First-principles data

* AcTh<sub>2</sub>P<sub>2</sub> [I4<sub>1</sub>/amd, No. 141]: r2SCAN density 8.23 g/cm³, cohesive energy 5.66 eV/atom, states at Fermi level 0.746 per eV per atom